gas-phase unimolecular decomposition of the Te(CF3)2 cation to the Te(CF3) cation and neutral CF3 by ωB97M-V//ωB97X-D3(BJ) (remark: not checked against measurements) → dissociation energy at 0 K 2.08 eV
gas-phase dissociation CoOI2⁺ (rearranged) → CoOI⁺ (rearranged) + I by ωB97M-V//ωB97X-D3(BJ) (remark: not checked against measurements; includes a large, rough spin-orbit shift) → dissociation energy at 0 K 1.62 eV
gas-phase dissociation InF3(thf)⁺ (rearranged) → InF2(thf)⁺ + F, thf: tetrahydrofuran by ωB97M-V//ωB97X-D3(BJ) (remark: not checked against measurements) → dissociation energy at 0 K 2.31 eV
the gas-phase dissociation Ir(O)H⁻ → IrO⁻ + H by ωB97M-V//ωB97X-D3(BJ) (remark: not checked against measurements) → dissociation energy at 0 K 3.15 eV
gas-phase dissociation YH(OMe)2⁻ → YH(OMe) + OCH3⁻ by ωB97M-V//ωB97X-D3(BJ) (remark: not checked against measurements) → dissociation energy at 0 K 3.90 eV
removal of one neutral hydrogen atom from gaseous AlH(NCO)⁻ to leave Al(NCO)⁻ by ωB97M-V//ωB97X-D3(BJ) (remark: not checked against measurements) → dissociation energy at 0 K 3.00 eV
gas-phase dissociation SnMe3(OSiH3)⁺ → SnMe3⁺ + SiH3O by ωB97M-V//ωB97X-D3(BJ) (remark: not checked against measurements) → dissociation energy at 0 K 1.71 eV
gas-phase dissociation SnH3(OiPr)⁺ → SnH2(OiPr)⁺ + H by ωB97M-V//ωB97X-D3(BJ) (remark: not checked against measurements) → dissociation energy at 0 K 1.37 eV
gas-phase dissociation BiMe2⁻ → BiMe + CH3⁻ by ωB97M-V//ωB97X-D3(BJ) (remark: not checked against measurements) → dissociation energy at 0 K 2.66 eV
removal of one neutral oxygen atom from gaseous CuO2⁻ to leave CuO⁻ by ωB97M-V//ωB97X-D3(BJ) (remark: not checked against measurements; unsure, as CCSD(T) disagrees; the double hybrid and the other functionals disagree) → dissociation energy at 0 K 4.48 eV
ReO(NH2)⁻(g) → ReO⁻(g) + NH2(g) by ωB97M-V//ωB97X-D3(BJ) (remark: not checked against measurements; a ground state's spin is unsure) → dissociation energy at 0 K 4.00 eV
gas-phase dissociation SiCl2(NMe3)⁻ (in loosely held pieces) → SiCl2⁻ + NMe3 by ωB97M-V//ωB97X-D3(BJ) (remark: not checked against measurements) → dissociation energy at 0 K 0.14 eV
gas-phase dissociation Ta(NMe2)2⁻ → Ta(NMe2)⁻ + NMe2 by ωB97M-V//ωB97X-D3(BJ) (remark: not checked against measurements) → dissociation energy at 0 K 3.81 eV
MoO2Cl2(AsH3)⁻(g, loosely bound complex) → MoOCl2(AsH3)⁻(g) + O(g) by ωB97M-V//ωB97X-D3(BJ) (remark: not checked against measurements) → dissociation energy at 0 K 6.27 eV
gas-phase dissociation WF5(SMe)⁻ → WF5⁻ + SMe by ωB97M-V//ωB97X-D3(BJ) (remark: not checked against measurements; far from the other functionals) → dissociation energy at 0 K 3.06 eV
gas-phase dissociation InCl(NEt2)⁺ → InCl + NEt2⁺ (rearranged) by ωB97M-V//ωB97X-D3(BJ) (remark: not checked against measurements; the ion is at best metastable) → dissociation energy at 0 K -1.28 eV
the gas-phase dissociation Hf(NH3)⁺ → Hf + NH3⁺ by ωB97M-V//ωB97X-D3(BJ) (remark: not checked against measurements; an atom's spin-orbit lowering may be too small) → dissociation energy at 0 K 5.45 eV
loss of Cl⁺ from gas-phase MoCl3⁺ leaving neutral MoCl2 by ωB97M-V//ωB97X-D3(BJ) (remark: not checked against measurements) → dissociation energy at 0 K 7.81 eV
reaction InHF2⁺(g, rearranged) → InHF⁺(g) + F(g) by ωB97M-V//ωB97X-D3(BJ) (remark: not checked against measurements) → dissociation energy at 0 K 3.52 eV
the gas-phase dissociation ZrF3(NH2)⁺ → ZrF3 + NH2⁺ by ωB97M-V//ωB97X-D3(BJ) (remark: not checked against measurements) → dissociation energy at 0 K 5.66 eV
the gas-phase dissociation SbCl2Br⁻ → SbCl2 + Br⁻ by ωB97M-V//ωB97X-D3(BJ) (remark: not checked against measurements) → dissociation energy at 0 K 1.41 eV
the gas-phase dissociation AsH2(SiH3)⁻ → AsH2⁻ + SiH3 by ωB97M-V//ωB97X-D3(BJ) (remark: not checked against measurements; the ion is at best metastable) → dissociation energy at 0 K 1.13 eV
the gas-phase dissociation SbHF2⁻ → SbF2 + H⁻ by ωB97M-V//ωB97X-D3(BJ) (remark: not checked against measurements) → dissociation energy at 0 K 3.02 eV
Ag⁺ production from gas-phase AgCl⁺ by loss of atomic chlorine by ωB97M-V//ωB97X-D3(BJ) (remark: not checked against measurements) → dissociation energy at 0 K 0.74 eV
the gas-phase dissociation SnMe3(CF3)⁺ → SnMe3 + CF3⁺ by ωB97M-V//ωB97X-D3(BJ) (remark: not checked against measurements) → dissociation energy at 0 K 2.97 eV
the gas-phase dissociation In(OEt)3⁻ → In(OEt)2 + OEt⁻ by ωB97M-V//ωB97X-D3(BJ) (remark: not checked against measurements) → dissociation energy at 0 K 2.86 eV
gas-phase dissociation Nb(NtBu)Cl2⁻ → Nb(NtBu)Cl + Cl⁻ by ωB97M-V//ωB97X-D3(BJ) (remark: not checked against measurements; a ground state's spin is unsure) → dissociation energy at 0 K 3.07 eV
gas-phase dissociation CF3Cl⁻ (much stretched) → CF3⁻ + Cl by ωB97M-V//ωB97X-D3(BJ) (remark: not checked against measurements) → dissociation energy at 0 K 2.29 eV
gas-phase dissociation ZrCpF2⁺ → ZrF2 + Cp⁺ by ωB97M-V//ωB97X-D3(BJ) (remark: not checked against measurements; a ground state's spin is unsure) → dissociation energy at 0 K 6.25 eV
gas-phase dissociation tBuCOOH⁺ → (CH3)3CCO2 + H⁺, parent molecule: pivalic acid by ωB97M-V//ωB97X-D3(BJ) (remark: not checked against measurements) → dissociation energy at 0 K 8.27 eV
removal of one neutral hydrogen atom from gaseous Si(O)H2⁻ to leave Si(O)H⁻ by ωB97M-V//ωB97X-D3(BJ) (remark: not checked against measurements) → dissociation energy at 0 K 2.20 eV
removal of one neutral chlorine atom from gaseous TiCl4(AsH3)⁻ to leave TiCl3(AsH3)⁻ by ωB97M-V//ωB97X-D3(BJ) (remark: not checked against measurements; far from the other functionals) → dissociation energy at 0 K 4.16 eV